Calculated properties

ZrSn2S4Se2 [P3m1, no. 156] by PBE+D3(BJ) -> volume 23.1 Å³/atom
HfAg3 [P63/mmc, no. 194], fixed HfPd3 cell by vdW-DF-cx -> electronic DOS in a window of about ±0.4 eV centered on the Fermi energy 0.921 states/eV per atom
ZnWO3 [R-3c, no. 167], uniaxial strain ε = +1.5% along [11-20] by DFT-PBEsol -> volume 10.5 Å³/atom
LiCaAgAl [F-43m], at 10 GPa by PET-OMAD-S (machine-learned potential) -> volume 16.5 Å³/atom
BST 50/50 [Fm-3m, no. 225], uniaxial strain ε = -3% along [111] by BLYP -> average electron effective mass 0.56 mₑ
Si2GeSn [P-4m2], +0.75% biaxial strain in the (001) plane by MACE-MPA-0 (machine-learned potential) -> volume 24.7 Å³/atom
InGaO2 [P4mm] by DFT (LDA) -> volume 14.6 Å³/atom
SnSi2CGe2 [I-4m2], +1.6% biaxial strain in the (001) plane, other dimensions held by DFT-r2SCAN -> avg. in-plane stress (+ = tension) 3.039 GPa
NbTa5 [Cmmm, no. 65] by DFT (LDA) -> D_calc 15.98 g/cm^3, mean nearest-neighbour (NN) spacing 2.815 angstrom, a-axis length 3.257 angstrom, b-axis lattice constant 13.82 angstrom, c 4.605 angstrom, ⟨d⟩ from the Ta site to its 8 NNs 2.821 angstrom
MgPbO2, isolated sheet, +1.5% equibiaxial in-plane strain by PET-OMAD-S (machine-learned potential) -> strain energy Es 4.823 meV/atom, average in-plane stress (tensile positive) 1.273 N/m
W4Ti [R-3m, no. 166] by DFT-PBE (remark: doubtful: it includes the strain energy of another functional's geometry) -> ΔEf -0.08 eV atom⁻¹
CuGaO2 [Cmc21], +3% biaxial strain in the (010) plane by rev-vdW-DF2 -> electronic DOS in a window of about ±0.2 eV centered on the Fermi energy 0.259 states/eV per atom, strain energy Es 5.137 meV/atom, avg. in-plane stress (+ = tension) 1.946 GPa
CsCl-type AlRu by SCAN -> electronic DOS in a window of about ±0.2 eV centered on the Fermi energy 0.751 states/eV per atom, average vF 5.894 10⁵ m/s
B2 iron monoaluminide by LAK (remark: doubtful; without LO-TO splitting) -> maximum zone-center phonon frequency (no LO-TO splitting) 323 cm-1
GaBNP [Pmn21, no. 31] by DFT-HSE06 -> computed lowest direct band-gap energy E_dir 2.503 eV
GeSiO4 [Cc, no. 9] by DFT-r2SCAN (remark: doubtful) -> directionally averaged hole effective mass (harmonic mean) 7.268 mₑ
klockmannite copper monoselenide [P63/mmc, no. 194], uniaxial strain ε = +1% along [0001] by DFT-PBEsol -> strain averaged over the two transverse directions -0.132 %
aluminium nitride, isolated sheet by DFT-PBE -> electron affinity 2.42 eV
Au3Sb2Sn [Cmmm, no. 65] by PW91 -> electronic DOS in a window of about ±0.2 eV centered on the Fermi energy 0.455 states/eV per atom
MgSnO2 [Ama2, no. 40], fixed MgZnO2 cell by DFT-PBE -> mean nearest-neighbour (NN) spacing 1.974 angstrom, ⟨d⟩ from the Sn site to its 4 NNs 2.214 angstrom
HgZnSe2 [C2/m] by rev-vdW-DF2 -> ΔEf -0.23 eV atom⁻¹
GaAlP2 [P-4m2, no. 115] by PET-MAD-S 1.6 (machine-learned potential) -> arithmetic mean of the Voigt and Reuss shear moduli 48.22 GPa, polycrystalline Young's modulus (Hill) 120.3 GPa, elastic stiffness coefficient c11 153.2 GPa, elastic stiffness coefficient c12 26.81 GPa, elastic stiffness coefficient c13 58.00 GPa, elastic stiffness coefficient c33 123.1 GPa
TaVMo2Se8, sheet by HSE03 (remark: doubtful: this k-mesh is coarse for a metal) -> E_vac − EF 5.60 eV
CaNiV3O10 [P-1] by PBE+U -> volume 13.1 Å³/atom